[r2SCAN] substitutional H on an O site (H_O) in low-density amorphous InGaZnO4 (5.53 g/cm³), q = +1, H–In = 1.88 and 1.92 Å, nearest O at 2.74 Å from H (remark: a learned potential made the glass; this method's wavenumbers just missed their lab check): highest harmonic wavenumber of H = 1381 cm-1, Bader charge of H = -0.43 e